{"formula": "amorphous TiO2 with adsorbed O-Ru(C6H6)(chd·H)* (OH density 4.1 per nm²) from the addition of Ru(C6H6)(chd) to O-H* with no gas-phase byproduct", "case": "H2 adsorbed, 1.46 nm² supercell", "xc": "HSE06-D3(BJ)//r2SCAN+rVV10", "remark": "not checked against measurements; one patch of a glass that a learned potential made", "molecular adsorption energy (negative if bound) [eV]": -0.12}
{"formula": "bare Mo(110)", "case": "reaction C8H20NSi* + H2 → SiMe2(nBu)(NMe2) + H* at a full inhibitor layer of butyl(dimethylamino)dimethylsilane (bound by SiMe2(nBu)(NMe2) → SiC8H20N* + ½ H2; 2.0 per nm²), 1.54 nm² cell, gas at 10 Pa", "xc": "transition-state theory on optB88-vdW//r2SCAN+rVV10", "remark": "r2SCAN+rVV10 missed its lab check on layers' densities and losses; a barrierless path may exist; a higher saddle may lie on the way", "log10 of the reverse rate constant in s⁻¹ at 250 °C": 7.6, "base-10 logarithm of the reactive sticking coefficient, 250 °C": -3.7}
{"formula": "methylated amorphous SiO2 with 2.8 Si-CH3/nm² and 1.4 OH/nm² (model of SiOCH)", "case": "bis(N,N'-diisopropylacetamidinato)manganese adsorbed, surface cell area 1.45 nm², p = 10 Pa", "xc": "transition-state theory on ωB97M-V//r2SCAN+rVV10", "remark": "not checked against measurements; one patch of a glass that a learned potential made; the slab may have a lower form", "log10 θ_eq of the intact molecule at 250 °C, neglecting reactions": -5.5}
{"formula": "disordered RuO2 layer on Ru(0001), with 3.8 OH per nm² (a model of ruthenium's native oxide)", "case": "reaction O-H* + Ru(EtCp)2 → O-Ru(EtCp)* + EtCpH (Ru(EtCp)2 = bis(ethylcyclopentadienyl)ruthenium) at a full inhibitor layer of pyridine (bound by pyridine → pyridine*; 1.9 per nm²), 1.57 nm² cell", "xc": "rev-vdW-DF2//r2SCAN+rVV10", "remark": "not checked against measurements; an unconfirmed saddle; its electronic state is in doubt; one patch of a glass that a learned potential made; the reference layer relaxed to a lower form", "transition-state energy relative to the separated reactants [eV]": 0.90, "energy barrier with respect to the adsorbed state [eV]": 1.84, "shift of the transition-state energy by the inhibitor, inhibited less uninhibited surface, each at its best site [eV]": 0.44}